First-principles data

## (001) tetragonal La4OZn2 surface in I4/mmm, No. 139
DFT (r2SCAN) results
remark: on (001), C next to La, H to La and Zn
barrier to splitting adsorbed CH4 in r2SCAN: 1.16 eV
barrier to splitting gaseous CH4 in r2SCAN: 0.996 eV
energy of CH4's fragments side by side in r2SCAN: 0.08 eV
transition-state energy for splitting CH4 in r2SCAN: 1.00 eV

## monoclinic Mg2O3V in C2/m, No. 12
hybrid DFT (HSE06) results
net moment: 0.0 μB per atom

## V2W4Mo3 in I4/mmm
DFT (r2SCAN) results
bulk modulus: 277 GPa

## In2AsP in P-4m2, (112) surface
the study of adsorption in HSE06+D4 (starting from r2SCAN+rVV10's structures) results
adsorption energy of H by HSE06+D4: 0.26 eV